DFT results

TaWS4 (Cmm2, No. 35) / r2SCAN+rVV10 / calculated band gap Eg 0.0 eV
Cs2PbTa6Cl18 (R-3) / HSE06 / calculated band gap Eg 2.0 eV